Computed values

Calculations on the reaction HfCl4 → HfCl3* + Cl* at a full inhibitor layer of benzoic acid (bound by PhCOOH + OH* → C7H5O2* + H2O; 5.0 per nm²) on amorphous HfO2 with 6.7 OH per nm² (1.19 nm² cell) with optB88-vdW//r2SCAN+rVV10 (remark: not checked against measurements; one patch of a glass that a learned potential made) yield an energy of the adsorbed products relative to the separated reactants of 2.17 eV. With optB88-vdW//r2SCAN+rVV10, we obtain for the reaction Mn(EtCp)2 → Mn(EtCp)* + EtCp* (Mn(EtCp)2 = bis(ethylcyclopentadienyl)manganese) on bare TiN(100) slab (1.16 nm² cell) (remark: r2SCAN+rVV10 missed its lab check on barriers; a higher saddle may lie on the way; a lower path may exist; a structure isn't fully relaxed; crowded by its periodic images; the gas's spin state is unsure) a transition-state energy relative to the separated reactants of -2.11 eV. Calculations on the reaction RuO4 → RuO4* (between the inhibitors) at a full inhibitor layer of butyltrihydroxysilane (bound by Si(nBu)(OH)3 → SiC4H11O3* + ½ H2; 5.4 per nm²), less one molecule per cell, on bare copper(111) (1.48 nm² cell) with rev-vdW-DF2//r2SCAN+rVV10 (remark: not checked against measurements; the inhibitors move aside, over an unknown barrier; the reference layer relaxed to a lower form; the top may be a constrained point on the way into the layer) yield a transition-state energy relative to the separated reactants of 0.10 eV and an energy barrier with respect to the adsorbed state of 0.79 eV. With r2SCAN+rVV10, we obtain for the reaction Ni(dmap)2 → Ni(dmap)* + dmap* (Ni(dmap)2 = bis(1-dimethylamino-2-propoxo)nickel) on bare ruthenium(0001) (1.57 nm² cell) (remark: not checked against measurements) an adsorbed-product state energy with respect to the isolated reactants (with annealing of the surface) of -3.99 eV. Calculations on the reaction MoCl5 → MoCl4* + Cl* at a full inhibitor layer of butanethiol (bound by BuSH → C4H9S* + ½ H2; 5.3 per nm²), less one molecule per cell, on W(110) with a (2×1) overlayer of 0.5 ML O in threefold hollow sites (1.70 nm² cell) with rev-vdW-DF2//r2SCAN+rVV10 (remark: not checked against measurements; an unconfirmed saddle; the reference layer relaxed to a lower form) yield a transition-state energy relative to the separated reactants of -0.59 eV and a ΔE‡ shift of the TS level by the inhibitor (inhibited − uninhibited, best site on each) of 1.18 eV. With ωB97M-V//r2SCAN+rVV10, we obtain for the reaction [C8H18O3P]* + Mo(CO)6 → [C8H18O3P]Mo(CO)5* + CO at a full inhibitor layer of octylphosphonic acid (bound by OctPO3H2 + OH* → PC8H18O3* + H2O; 4.1 per nm²) on amorphous SiO2 with 4.1 OH per nm² (1.45 nm² cell) (remark: not checked against measurements; a higher saddle may lie on the way; one patch of a glass that a learned potential made; the slab has a lower form) a transition-state energy relative to the separated reactants of 2.54 eV and an energy barrier with respect to the adsorbed state of 3.10 eV.